crystal	space group	method	remark	E_f [eV atom⁻¹]
Sc6IrO12	R-3, No. 148	PBEsol	-	-3.0
Cu2MoWO7	P-1	r²SCAN+rVV10	doubtful: it includes the strain energy of another functional's geometry	-1.7
Sc3Hf4Zr4	Immm, No. 71	PET-OMat-S (machine-learned potential)	-	0.0
ScIrO4	P21/c, No. 14	optB86b-vdW	doubtful: it includes the strain energy of another functional's geometry	-2.1
SrInP	Pnma, No. 62	SCAN+rVV10	doubtful: it includes the strain energy of another functional's geometry	-0.9
Mo2W6Cr	Immm, No. 71	PBEsol	-	0.0
Ta5Nb3N8	Amm2, No. 38	r2SCAN	-	-1.3
ScHfZrZn3	I4/mmm, No. 139	r2SCAN	-	-0.3
Hf3Co2NiSi3	P3m1	r²SCAN+rVV10	-	-0.4
Cd2Zn2S3Se	Fmm2, No. 42	HSE06	doubtful: it includes the strain energy of another functional's geometry	-0.8
Si6CSn4Ge	P1, No. 1	WC	doubtful: it includes the strain energy of another functional's geometry	0.2
Sn3SiGe	Imm2, No. 44	PET-OMAD-S (machine-learned potential)	-	0.1
CaGeSeO6	P312, No. 149	HSE06	-	-1.6
VRu2Zn	Fm-3m	vdW-DF-cx	doubtful: it includes the strain energy of another functional's geometry	-0.2
AgCu3Al3	R3m, No. 160	PET-MAD-S 1.6 (machine-learned potential)	-	0.0
TiMo2NbTe7Se	Pm	r²SCAN+rVV10	-	-0.5